crystal & symmetry & method & elastic tensor component C$_{13}$ [GPa] & elastic tensor component C$_{33}$ [GPa] & elastic tensor component C$_{44}$ [GPa] & ν$_{H}$ & longitudinal wave speed c$_{L}$ in a polycrystal [km s⁻¹] & shear sound speed (polycrystalline) [km s⁻¹] \\
\hline
Na4ZnAs2 & R-3m & DFT (PBEsol) & 8.93 & 57.19 & 4.85 & 0.294 & 3.671 & 1.983 \\
tetragonal Y$_{4}$Cu$_{4}$O$_{4}$SSe$_{3}$ & P4mm, No. 99 & DFT (PBEsol) & 63.12 & 116.7 & 31.40 & 0.306 & 4.886 & 2.582 \\